Calculated properties

When BaSc2Bi2O(001) (P4/mmm) is calculated with the study of adsorption in HSE06+D4 (starting from r²SCAN's structures), the adsorption energy ΔE_H calculated with HSE06+D4 is 0.70 eV.